Calculated properties

Formula, Space group, System, Method, Remark, Result
InBN2, Pmn21, -, r2SCAN+rVV10, -, average electron effective mass 0.33 mₑ
In2GaAs2Sb, Imm2, -, r²SCAN, -, unit-cell edge length a 4.330 angstrom; lattice constant b 12.91 angstrom; unit-cell edge length c 6.130 angstrom; D_calc 5.535 g/cm^3; average nearest-neighbor distance 2.556 angstrom
Sc2YN3, "Cmcm, no. 63", "-2.25% [010] uniaxial strain, lateral dimensions fixed", HSE, -, calculated direct band gap 1.524 eV
Ga2ZnLi, "P2/m, no. 10", at the lattice parameters of LiCdGa2, r²SCAN, doubtful, average nearest-neighbor distance 2.825 angstrom